{"compound": "titanium carbide (TiC)", "space_group": "Fm-3m", "system": "H randomly substituted for C, 6% of C sites, equivalent to 2.9 per 100 total lattice sites, no thermal vibrations, isotropic average", "method": "LDA + Kubo-Greenwood on PBEsol geometries", "remark": "not checked against measurements", "ρ_res [μΩ·cm]": 165, "ratio of residual resistivity ρ0 to defect content [μΩ cm per % of sites]": 57}
{"compound": "monoclinic HfO2(010) sandwiched between TiN(001) electrodes with an excess of 3.7 O atoms/nm²", "system": "Ti atom (bonded to 2 O at 1.93 to 2.21 Å and 4 N at 2.02 to 2.25 Å; bonded to the added O; in the electrode's outer plane) at O on N's site (in the electrode's outer plane) in a stack", "method": "PBEsol ΔSCF on r2SCAN geometries", "remark": "atoms' shifts narrowly missed their lab check; one small model of the interface", "ΔBE (Ti 2p, same atom, with defect minus without) [eV]": 0.02, "initial-state component of the Ti 2p CLS vs. the same atom in the defect-free cell [eV]": 0.09, "core-hole screening contribution to the Ti 2p shift with respect to the same atom in the absence of the defect [eV]": -0.07}
{"compound": "gas-phase dissociation Nb(NtBu)Cl2⁻ → NbCl2 + NtBu⁻", "method": "ωB97M-V//ωB97X-D3(BJ)", "remark": "not checked against measurements; a ground state's spin is unsure", "dissociation energy at 0 K [eV]": 6.68}
{"compound": "gaseous SiClBr", "system": "name: bromochlorosilylene", "method": "binary-encounter-Bethe (BEB) theory on Hartree-Fock orbitals with an ωB97M-V threshold", "remark": "not checked against measurements", "kiz (Maxwellian, Te = 2 eV) [m³/s]": 3.1e-16, "kiz (Maxwellian, Te = 3 eV) [m³/s]": 2.6e-15, "kiz (Maxwellian, Te = 5 eV) [m³/s]": 1.6e-14, "kiz (Maxwellian, Te = 10 eV) [m³/s]": 8e-14}
{"compound": "reaction YCl3(g) → YCl2(g) + Cl(g)", "method": "B2GP-PLYP-D3(BJ)//ωB97X-D3(BJ)", "remark": "not checked against measurements", "BDE at 0 K [eV]": 5.23}
{"compound": "amorphous In-Ga oxide (In:Ga = 1:1)", "system": "O atom (bonded to 3 In; 3.11 Å from the defect) at an O vacancy holding one H (charge -1; as H on metal; the missing O was bonded to 2 In and 1 Ga; nearest metals In at 1.8 Å, In at 2.1 Å, Ga at 2.1 Å, In at 3.7 Å and Ga at 3.7 Å)", "method": "r2SCAN", "remark": "such values missed their lab check; a learned potential made the glass; metals trap two of the electrons, and in HSE06 such forms are almost never as stable as charge +1", "¹⁷O C_Q [MHz]": 5.59, "quadrupolar asymmetry parameter ηQ": 0.54}
{"compound": "bare Rh(111)", "system": "Mo atom (in C4MoO4; bonded to 4 C and O, and to 4 Rh of the surface) of reacted Mo(CO)6 (split into C4MoO4 (on Rh) and 2 × CO (on Rh)), coverage 1.01 per nm²", "method": "r2SCAN ΔSCF on r2SCAN+rVV10 geometries", "remark": "not checked against measurements; other products may be lower; less sure for a transition metal in a compound", "vacuum-referenced Mo 3d5/2 binding-energy shift from Mo bonded to 6 C in gas-phase molybdenum hexacarbonyl (using the adsorbate-free surface's work function) [eV]": -2.23, "initial-state part of the Mo 3d5/2 shift (relative to Mo bonded to 6 C in gaseous hexacarbonylmolybdenum, after adding the adsorbate-free surface's work function) [eV]": 0.59, "final-state (screening) part of the Mo 3d5/2 shift (relative to Mo bonded to 6 C in gaseous hexacarbonylmolybdenum, after adding the adsorbate-free surface's work function) [eV]": -2.82}
{"compound": "interstitial H in amorphous In-Ga-Zn oxide (In:Ga:Zn = 2:1:3)", "system": "162-atom sample no. 7", "method": "r2SCAN", "remark": "a learned potential made the glass; the activation energy is too high, to judge by measurements", "activation energy for long-range migration out of the deepest trap site, charge +1 [eV]": 1.26}
{"compound": "MoF2* → MoF* + F* on the Mo/N-terminated β-Mo2N(001) surface", "method": "RPBE//rev-vdW-DF2", "remark": "this method puts whole depositions too far uphill", "ΔE_rxn (species adsorbed separately) [eV]": 0.02}
{"compound": "gas-phase reaction Si(OtBu)4 → Si(OH)(OtBu)3 + Me2C=CH2", "method": "ωB97M(2)//PBE0-D3(BJ)", "remark": "not checked against measurements", "heat of reaction at 298 K (ΔH, negative if exothermic) [kJ mol⁻¹]": 68.9}
{"compound": "the gas-phase reaction Ti(NEt2)(OMe)3 → Ti(NHEt)(OMe)3 + C2H4", "method": "r2SCAN-D4//PBE0-D3(BJ)", "remark": "not checked against measurements", "heat of reaction at 298 K (ΔH, negative if exothermic) [kJ mol⁻¹]": 85.9}
{"compound": "bare Cu(111) slab", "system": "(cyclopentadienyl)tris(dimethylamido)hafnium adsorbed on a full inhibitor layer of benzenethiol (bound by PhSH → C6H5S* + ½ H2; 5.4 per nm²), 1.48 nm² surface unit cell", "method": "rev-vdW-DF2//r2SCAN+rVV10", "remark": "not checked against measurements", "non-dissociative adsorption energy (negative if bound) [eV]": -0.61}
{"compound": "amorphous SiO2 functionalized with Si-CH3 at 4.1 groups per nm²", "system": "etch step (*O)3Si(CH3) + HF(g) + HF(g) → (*O)3SiF + CH4(g) + HF(g) (HF replacing CH3, with a second HF as the proton's relay), Si site with initial Si-O bond lengths of 1.62, 1.64 and 1.67 Å and Si-C of 1.85 Å, cleavage of the 1.85 Å bond, 1.45 nm² surface cell", "method": "HSE06-D3(BJ)//r2SCAN+rVV10 with a CCSD(T) cluster correction", "remark": "not checked against measurements; may include the release of crowding strain; one patch of a glass that a learned potential made; one site of one small amorphous model", "energy of the separated products relative to the separated reactants [eV]": -1.66, "energy of the adsorbed products relative to the separated reactants [eV]": -2.05, "ΔE for desorbing both volatile reaction products [eV]": 0.39}
{"compound": "α-alumina", "space_group": "R-3c", "system": "Ir at an interstitial site (Ir_i), overall spin moment 0 μB when the defect charge is +1, 1 μB when it is 0", "method": "r2SCAN", "remark": "one charge is never the lowest (negative U); such values missed their lab check", "Franck–Condon shift dFC in charge state +1, from the geometry of charge state 0 [eV]": 2.01, "Huang–Rhys S of the final charge state +1 after a vertical transition at the geometry of charge state 0": 61, "effective harmonic phonon energy of the q = +1 potential energy curve in the +1/0 configuration coordinate diagram [meV]": 28, "Franck–Condon shift dFC in charge state 0, from the geometry of charge state +1 [eV]": 2.04, "Huang–Rhys S of the final charge state 0 after a vertical transition at the geometry of charge state +1": 70, "effective harmonic phonon energy of the q = 0 potential energy curve in the +1/0 configuration coordinate diagram [meV]": 25}
{"compound": "non-crystalline In–Ga–Zn oxide with [In]:[Ga]:[Zn] = 1:3:6", "system": "O atom (bonded to 1 In and 3 Zn; 3.28 Å from the defect) at an O vacancy (charge 0; the missing O was bonded to 1 Ga and 3 Zn; nearest metals Zn at 1.4 Å, Zn at 1.6 Å, Zn at 2.0 Å, Ga at 2.5 Å and Zn at 2.9 Å)", "method": "LAK on r2SCAN geometries", "remark": "such values missed their lab check; a learned potential made the glass", "¹⁷O C_Q [MHz]": 1.93}
{"compound": "Cu3Al", "space_group": "Pmmn", "system": "antisite disorder, long-range order parameter 0.75, where 1 is ordered and 0 random, atoms at rest, averaged over directions", "method": "r2SCAN + Kubo-Greenwood on PBEsol geometries", "remark": "not checked against measurements", "ρ_res [μΩ·cm]": 12.2}